DFT results

[DFT-r2SCAN] Al₂Pt in Fm-3m, cubic, CaF2-type, uniaxial tensile stress along [100] superimposed on a fixed hydrostatic pressure of 4 GPa, other stresses relaxed, stress and strain measured from the pressurized state (remark: past the first instability in r2SCAN): distance between the Al-Al neighbours that the load stretches most (at 10% tensile strain) = 3.216 Å, distance between the Al-Al neighbours that the load stretches most (at 12.5% tensile strain) = 3.289 Å, distance between the Al-Al neighbours that the load stretches most (at 15% tensile strain) = 3.362 Å, distance between the Al-Al neighbours that the load stretches most (at 17.5% tensile strain) = 3.435 Å, distance between the Al-Al neighbours that the load stretches most (at 20% tensile strain) = 3.508 Å, distance between the Al-Al neighbours that the load stretches most (at 22.5% tensile strain) = 3.582 Å